First-principles data

| Compound | Functional | Remark | Bond dissociation energy at 0 K [eV] |
|---|---|---|---|
| gas-phase dissociation MoCl4(NMe2) → MoCl3(NMe2) + Cl | PBE0-D3(BJ)//ωB97X-D3(BJ) | not checked against measurements | 2.33 |